First-principles data

Calculations on the N interstitial near the SiO₂/Si(001) interface (model 2) (1.3 Å into the Si from interface 1, bonded to 3 Si at charge +1, bonded to 3 Si at charge -1) with HSE06 (remark: one site in one model; the defect moves or rebonds away from this site; this method missed its lab check) yield an isotropic Si-29 hyperfine coupling constant of the atom with the largest spin density, charge state 0 of -115.1 MHz. Calculations on an N vacancy near the interface of a Si₃N₄ layer on the polar faces of GaN (2.2 Å into the amorphous Si3N4 from interface 2, the N face, (000-1), of GaN against Si3N4, at a site bonded to 3 Si) with HSE06 (remark: one site in one model; its rebonding leaves an atom further out short of a bond; this method missed its lab check) yield an isotropic Si-29 hyperfine coupling constant of the atom with the largest spin density, charge state +2 of -254.7 MHz.